According to PBEsol+U, double perovskite Ba₂CoO₆W (remark: on the crystal relaxed again in that, with a U of 3.32 eV on Co and 6.2 eV on W) has a static dielectric constant κ of 23.8. Measurements on Ba(Co0.5W0.5)O3 (alloy, Fm-3m) find a static permittivity of 19 (ceramic, microwave frequency).
According to BLYP, C12A7 [No. 82] has a V/N of 15.2 Å^3/atom.